Simulation summary

r2SCAN meta-GGA predicts that BeCu$_2$SiS$_4$ in I-42m has an orientationally averaged coefficient of linear thermal expansion α$_L$ at 300 K from fully quasiharmonic r²SCAN calculations of 9.2 ×10⁻⁶ K⁻¹ and a degree of cancellation of the positive thermal expansivity contribution by negative-γ phonon modes at T = 300 K (r2SCAN meta-GGA) of 1 %.

r2SCAN meta-GGA gives the magnesium ruthenium antimonide MgRuSb in P4/nmm an orientationally averaged coefficient of linear thermal expansion α$_L$ at 300 K from fully quasiharmonic r²SCAN calculations of 10.2 ×10⁻⁶ K⁻¹ and a degree of cancellation of the positive thermal expansivity contribution by negative-γ phonon modes at T = 300 K (r2SCAN meta-GGA) of 0.0 %.

r2SCAN, fully quasi-harmonic gives thiogallate-type cadmium thioaluminate an orientationally averaged coefficient of linear thermal expansion α$_L$ at 300 K from fully quasiharmonic r²SCAN calculations of 6.7 ×10⁻⁶ K⁻¹.

r2SCAN, fully quasi-harmonic gives the lanthanum ruthenium phosphide LaRu$_2$P$_2$ in I4/mmm an orientationally averaged coefficient of linear thermal expansion α$_L$ at 300 K from fully quasiharmonic r²SCAN calculations of 8.5 ×10⁻⁶ K⁻¹.